Simulation summary

- amorphous SiO$_2$/monolayer MoS$_2$ stack, Mo atom (bonded to 1 F at 2.19 Å and 5 S at 2.37 to 2.38 Å; bonded to the added F; 3.0 Å into the monolayer MoS2 from the other interface) at an S vacancy with added 2 F (charge +2; 1.2 Å into the monolayer MoS2 from the interface) in a stack: r2SCAN ΔSCF on HSE06+D3(BJ) geometries (remark: atoms' shifts narrowly missed their lab check; one small model of the interface) Mo 3d core-level binding energy shift, referenced to the mean line inside monolayer MoS$_2$ without the defect 1.19 eV
- 2H-MoS2 (P63/mmc), Se on S's site, 2H polytype, at the measured lattice, charge 0, atom: Mo with 5 S at 2.40 Å and 1 Se at 2.52 Å, 2.5 Å from the defect: PBEsol ΔSCF on r2SCAN geometries (remark: such values missed their lab check, which had only other elements) Mo 3d binding energy shift with respect to the pristine bulk -0.07 eV
- m-HfO$_2$(010) between Mo(110) electrodes, Mo atom (bonded to 2 O at 2.16 to 2.27 Å and 9 Mo at 2.66 to 3.24 Å; bonded to the added O; in the electrode's outer plane) at interstitial O (1.5 Å outside the electrode's outer plane) in a stack: PBEsol ΔSCF on r2SCAN geometries (remark: atoms' shifts narrowly missed their lab check; one small model of the interface) Mo 3d CLS vs. the same atom with the defect absent 0.21 eV, Mo 3d chemical shift due to initial-state effects, relative to the same atom in the defect-free system 0.27 eV, final-state contribution to the Mo 3d core-level shift relative to the same atom without the defect -0.06 eV